r²SCAN ΔSCF on r²SCAN+rVV10 geometries predicts that a surface Ni atom (bonded to H and 5 Si, and to Si of the adsorbate; 0.2 Å above the adsorbate-free surface's top heavy atom) beside intact adsorbed trisilylamine on pristine (010) facet of Pnma NiSi (smallest lattice constant b) (coverage 0.89 × 10¹⁴ cm⁻²) (remark: its lab check passed, but had no case like this; the thin slab distorts; the surface is metastable, as it has a lower form; partly dissociated, with a bond stretched by over 18%; at best metastable, as a reacted form is lower) has a ΔBE(Ni 2p3/2) vs. the substrate peak of -0.58 eV, a Ni 2p3/2 XPS shift due to initial-state effects, measured from the substrate's own peak of -0.40 eV and a final-state term of ΔEB(Ni 2p3/2) relative to the substrate peak of -0.18 eV.